Computed values

We ran rev-vdW-DF2 on ordered In0.75Ga0.25Se [P3m1, no. 156] ([11-20] axis strained uniaxially by -1.6%) (remark: doubtful: the gap is so narrow that the bands may be inverted) and found that its mh* (harmonic average over directions) is 0.086 m0. We ran HLE16 on In2SeS [P2/m] and found that its mh* (harmonic average over directions) is 0.515 m0.